Computed values

Calculations on AlAsO4 [I-4] with PBEsol (remark: doubtful: two programs disagree under PBEsol) yield an orientation-averaged phonon thermal conductivity at 300 K of 7.719 W/(m·K), a κ_lat ⊥ c at 300 K of 8.662 W/(m·K), a phonon thermal conductivity along the c-axis at 300 K of 5.831 W/(m·K) and an isotopically pure lattice thermal conductivity κ_pure at 300 K, averaged over x, y and z of 7.721 W/(m·K).